Task: estimate the DFT-PBEsol result for in-plane Mg diffusion at the Rh(111)/TiN(111) coincidence interface (Ti-terminated TiN) (matched at 16:13 surface cells, rotated by 13.9°, TiN strained by -0.4% and -0.4%) (remark: the same calculation in r2SCAN missed its lab check; an idealized interface; metastable, as the host can rebuild around the defect).
Answer: migration barrier of the pair of substitutional Mg and a vacancy on Rh sites (along [-101]) 2.08 eV and migration barrier of the pair of substitutional Mg and a vacancy on Rh sites (along [1-21]) 2.08 eV